First-principles data

Task: estimate the r2SCAN meta-GGA result for WRh31 (No. 221).
Answer: density 12.72 g/cm³, energy above competing phases 12 meV/atom, cohesive energy 5.53 eV/atom and states at Fermi level 1.19 per eV per atom

Task: estimate the r2SCAN meta-GGA result for Zr3W(P2O7)4 (No. 1).
Answer: density 3.26 g/cm³, energy above competing phases 30 meV/atom and cohesive energy 5.96 eV/atom

Q: What does r2SCAN meta-GGA give for Ba7CaGa32O56 (No. 5)?
A: The density is 4.82 g/cm³, the energy above competing phases is 26 meV/atom and the cohesive energy is 5.06 eV/atom.

Q: What does r2SCAN meta-GGA give for AgIn2AsSe2 (No. 119)?
A: The density is 5.59 g/cm³, the energy above competing phases is 10 meV/atom and the cohesive energy is 3.07 eV/atom.

Task: estimate the r2SCAN meta-GGA result for Zr2Si (No. 140).
Answer: density 6.01 g/cm³, cohesive energy 6.18 eV/atom and states at Fermi level 0.439 per eV per atom
As measured, it has a density of 5.99 g/cm³ (tetragonal, theoretical density).

Q: What does r2SCAN+rVV10 give for Sr2AgZn7 (No. 115)?
A: The density is 6.12 g/cm³, the energy above competing phases is 41 meV/atom, the cohesive energy is 2.09 eV/atom and the states at Fermi level is 0.49 per eV per atom.

Q: What does r2SCAN+rVV10 give for chalcopyrite-type ZnSiP2?
A: The density is 3.44 g/cm³, the energy above competing phases is -161 meV/atom and the cohesive energy is 3.79 eV/atom.
In the lab, it shows a density of 3.39 g/cm³ (X-ray).

Task: estimate the r2SCAN meta-GGA result for Mn6N (No. 12).
Answer: density 6.19 g/cm³, energy above competing phases 6 meV/atom, cohesive energy 3.67 eV/atom and states at Fermi level 0.61 per eV per atom

Task: estimate the r2SCAN meta-GGA result for YAg (No. 221).
Answer: density 6.86 g/cm³, energy above competing phases -43 meV/atom, cohesive energy 3.82 eV/atom and states at Fermi level 0.56 per eV per atom

Task: estimate the DFT (PBEsol) result for alpha-Ti3SiC2.
Answer: density 4.61 g/cm³, energy above competing phases -24 meV/atom and states at Fermi level 0.35 per eV per atom
As measured, it has a density of 4.53 g/cm³ (theoretical (X-ray) density).

Task: estimate the DFT (PBEsol) result for Mn3Pd5 (Cmmm).
Answer: density 10.25 g/cm³, energy above competing phases 1 meV/atom and states at Fermi level 0.49 per eV per atom

Task: estimate the r2SCAN+rVV10 result for Zr2CBi2 (No. 166).
Answer: density 8.98 g/cm³, energy above competing phases 9 meV/atom, cohesive energy 5.63 eV/atom and states at Fermi level 0.32 per eV per atom

Q: What does r2SCAN meta-GGA give for Zr4ZnSi (No. 124)?
A: The density is 6.42 g/cm³, the energy above competing phases is 23 meV/atom, the cohesive energy is 5.31 eV/atom and the states at Fermi level is 0.97 per eV per atom.

Q: What does r2SCAN meta-GGA give for Mn4Ni15Sb (No. 123)?
A: The density is 8.84 g/cm³, the energy above competing phases is 10 meV/atom, the cohesive energy is 4.44 eV/atom and the states at Fermi level is 0.48 per eV per atom.

Task: estimate the r2SCAN0 result for Cs24Pr7LuO24 (No. 8).
Answer: density 5.00 g/cm³ and energy above competing phases 68 meV/atom

Q: What does r2SCAN meta-GGA give for zabuyelite (Li2CO3) (No. 15)?
A: The density is 2.12 g/cm³, the energy above competing phases is -230 meV/atom and the cohesive energy is 5.24 eV/atom.
In experiments on Li2CO3 (C2/c), the density is 2.111 g/cm³ (298 K).